LiAlV4O6 (C2) was studied in r2SCAN+U, where its calculated bandgap energy equals 2.0 eV.